1. Hf2ZrTiO8 (space group P-42m), -1.5% biaxial strain in the (001) plane: DFT-PBEsol lowest zone-center optical phonon frequency (negative if imaginary) 98.20 1/cm
2. Co3Cu (space group C2/m): MACE-MPA-0 (machine-learned potential) lowest zone-center optical phonon frequency (negative if imaginary) 125.3 1/cm
3. MoRu (space group P-6m2): DFT (r2SCAN) lowest zone-center optical phonon frequency (negative if imaginary) 131.1 1/cm
4. CaZn2BiSb (space group Pmmm): DFT-PBEsol lowest zone-center optical phonon frequency (negative if imaginary) -69.46 1/cm
5. SiSSe, free-standing 2D crystal, keeping the GeSSe lattice: DFT-PBE lowest zone-center optical phonon frequency (negative if imaginary) 161.1 1/cm
6. Sn6O (space group P-31m): GFN1-xTB (tight binding) lowest zone-center optical phonon frequency (negative if imaginary) -79.46 1/cm
7. BC8 germanium: DFT-PBEsol lowest zone-center optical phonon frequency (negative if imaginary) 72.68 1/cm
8. Sc3In2N5 (space group I4/mmm): DFT-PBEsol lowest zone-center optical phonon frequency (negative if imaginary) 101.1 1/cm
9. TiTa2NbAl8 (space group Imm2): PET-OMAD-S (machine-learned potential) lowest zone-center optical phonon frequency (negative if imaginary) 85.94 1/cm
10. ordered Sc0.5In0.5N (space group C2/m), biaxial ε∥ = -0.75%, (001) plane: PET-MAD-S 1.6 (machine-learned potential) lowest zone-center optical phonon frequency (negative if imaginary) 135.5 1/cm
11. EuPd2As2 (space group P4/mmm): DFT-PBE lowest zone-center optical phonon frequency (negative if imaginary) 71.47 1/cm
12. CuInSn2P4 (space group I-4): PET-OMAD-S (machine-learned potential) lowest zone-center optical phonon frequency (negative if imaginary) 70.87 1/cm
13. fluorite-type lutetium dihydride: WC lowest zone-center optical phonon frequency (negative if imaginary) 1020 1/cm
14. ordered W0.5Mo0.5O3 (space group P4/mmm): PET-OMAD-S (machine-learned potential) lowest zone-center optical phonon frequency (negative if imaginary) -298.5 1/cm
15. Mg6TeSO12 (space group R-3): DFT-PBEsol lowest zone-center optical phonon frequency (negative if imaginary) 156.3 1/cm, average high-frequency dielectric constant 3.283, direction-averaged n(0) 1.812, birefringence n∥ − n⊥ relative to the optic axis 0.005
16. Au3Cd (space group Pm-3m), at 3 GPa: AM05 lowest zone-center optical phonon frequency (negative if imaginary) 81.59 1/cm
17. Ge5Si (space group P-3m1), -3% biaxial strain in the (0001) plane: GFN1-xTB (tight binding) lowest zone-center optical phonon frequency (negative if imaginary) 24.86 1/cm
18. wurtzite cuprous chloride, biaxial ε∥ = +3%, (0001) plane: GFN1-xTB (tight binding) lowest zone-center optical phonon frequency (negative if imaginary) 49.37 1/cm
19. tetragonal WSi2 (space group I4/mmm), +2.4% uniaxial strain along [110]: DFT-PBEsol lowest zone-center optical phonon frequency (negative if imaginary) 228.6 1/cm
20. skutterudite iridium triantimonide, -1.6% uniaxial deformation along [111]: SevenNet-0 (machine-learned potential) lowest zone-center optical phonon frequency (negative if imaginary) 51.05 1/cm
21. ordered Hg0.25Cd0.75S0.5Se0.5 (space group P3m1), biaxial ε∥ = +1%, (0001) plane: SevenNet-l3i5+D3(BJ) (machine-learned potential) lowest zone-center optical phonon frequency (negative if imaginary) 23.01 1/cm
22. Sr2TiSnO6 (space group Fm-3m): DFT-PBEsol lowest zone-center optical phonon frequency (negative if imaginary) -138.4 1/cm, average high-frequency dielectric constant 4.932, direction-averaged n(0) 2.221, birefringence n∥ − n⊥ relative to the optic axis 0.000
23. V2FeNiS2 (space group Pm): PET-OMat-S (machine-learned potential) lowest zone-center optical phonon frequency (negative if imaginary) 121.5 1/cm
24. GaSe (gallium(II) selenide), free-standing 2D crystal, uniaxial strain εxx = +1%, x ∥ shortest lattice vector: PET-OMAD-S (machine-learned potential) lowest zone-center optical phonon frequency (negative if imaginary) 48.66 1/cm
25. ordered Si0.5Ge0.5 (space group Pmma), biaxial ε∥ = -1%, (100) plane: DFT (LDA) lowest zone-center optical phonon frequency (negative if imaginary) 97.50 1/cm
26. Ga6P5As (space group P3m1), +2.25% [0001]/[1-100] shear strain: DFT (r2SCAN) lowest zone-center optical phonon frequency (negative if imaginary) 47.55 1/cm, average high-frequency dielectric constant 9.462, direction-averaged n(0) 3.076
27. NaYAsBr (space group P4/mmm), biaxial ε∥ = -1%, (001) plane: CHGNet 0.3.0 (machine-learned potential) lowest zone-center optical phonon frequency (negative if imaginary) 47.78 1/cm
28. chalcopyrite copper gallium selenide, 4 GPa: DFT (r2SCAN) lowest zone-center optical phonon frequency (negative if imaginary) 60.82 1/cm
29. BaCdPF (space group P4/nmm): DFT (LDA) lowest zone-center optical phonon frequency (negative if imaginary) 63.44 1/cm
30. Al3AsSb2 (space group Imm2): PET-MAD-S 1.6 (machine-learned potential) lowest zone-center optical phonon frequency (negative if imaginary) 67.73 1/cm
31. ordered In0.4Ga0.4Al0.2N (space group R-3m): MACE-MPA-0 (machine-learned potential) lowest zone-center optical phonon frequency (negative if imaginary) 60.21 1/cm
32. FeSe (ferrous selenide) (space group P4/nmm), +3% uniaxial deformation along [110]: rev-vdW-DF2 (remark: doubtful) lowest zone-center optical phonon frequency (negative if imaginary) 141.1 1/cm